Calculated properties

With PET-OMat-S (machine-learned potential), we obtain for orthorhombic V3Mn in Cmmm a K0 of 192 GPa. With LDA, we obtain for Zn2In in Cmcm a density of states within about 0.2 eV of the Fermi energy of 0.315 states/eV per atom. With PBEsol, we obtain for Ti2CO in P4/mmm a V/N of 9.6 Å^3/atom. With PBEsol, we obtain for Ca2H2BrI in P4mm a ΔEf of -1.36 eV per atom.